DFT results

With r2SCAN on r2SCAN+rVV10 geometries, we obtain for a C atom (bonded to 3 H and C; C-C 1.52 Å) of intact adsorbed Ru(EtCp)2 on bare Ir(111) (coverage 0.98 per nm²) (remark: partly dissociated, with a bond stretched by over 18%; at best metastable, as a reacted form is lower; the hole is probably overscreened in this small cell) a Bader charge of C (with the core hole, counting its charge) of -1.12 e and an adsorbate's gain of Bader electrons with the core hole (which overstates the charge transfer) of 0.36.
Calculations on the RhAl film grown by thermal ALD from successive RhCl3, Al(CH3)3 and H2 exposures, in that order, on Al/Rh-terminated RhAl(110) (doses: 10 Pa for 2 s then 100 Pa for 10 s then 100 Pa for 10 s, with 5 s purges) with a mean-field microkinetic model on optB88-vdW//rev-vdW-DF2 (worse than guessing on published processes) (remark: this model missed its lab check; growth from the precursor alone may be false; saturation is unsure, as dense layers rebuild the surface; self-limited growth, off the film's composition, with solid C favoured) yield a net Al growth per cycle (100 °C) of 0.010 atoms/nm² and a net Rh growth per cycle (100 °C) of 6.2 atoms/nm².
With r2SCAN ΔSCF, we obtain for the Hf-O pair (Hf_Si–O_i) in low quartz (SiO2) (charge -2, atom: Hf with 5 O at 1.96 to 2.07 Å, part of the defect) (remark: such values missed their lab check, which had only other elements; the frozen core may make Hf's shifts 10 to 20% too large) a core-level Hf 4f binding-energy shift (relative to Hf on Si's site at charge 0) of -2.36 eV, an initial-state part of the Hf 4f shift (relative to Hf on Si's site at charge 0) of -2.22 eV and a final-state (screening) part of the Hf 4f shift (relative to Hf on Si's site at charge 0) of -0.14 eV.
With PBEsol on r2SCAN geometries, we obtain for Cu diffusion via vacancies in Si2 Ta1 [P6222] (on the Ta sublattice, in a pair with one Ta vacancy) (remark: the same calculation in r2SCAN missed its lab check; an upper bound) an activation energy of diffusion at a fixed vacancy concentration of 5.26 eV.